DFT results

| Formula | Symmetry | System | Method | Remark | Result |
|---|---|---|---|---|---|
| cubic CrRb2F6 | No. 225 | - | PBE | - | calculated band gap 0.00 eV |
| rhombohedral ordered Cd0.5Zn0.5O | No. 160 | under an applied pressure of 6 GPa | PBEsol | - | lowest zone-center optical phonon frequency (negative if imaginary) 46.12 cm⁻¹ |
| monoclinic ordered Cs0.5K0.5GeBr3 | No. 6 | - | r2SCAN+D3(BJ) | doubtful | directionally averaged hole effective mass (harmonic mean) 2.579 m_e |
| orthorhombic WVNa2O6 | No. 34 | - | r²SCAN | - | highest spin moment of any atom 0.980 μ_B |